Calculated properties

With r2SCAN, we obtain for niobium at the antimony position (Nb_Sb) (site 2 of 2) in hexagonal GeSb4Te7 (P-3m1) (1 in 16) (remark: doubtful: it includes the strain energy of another functional's geometry) a substitution energy of -0.3 eV.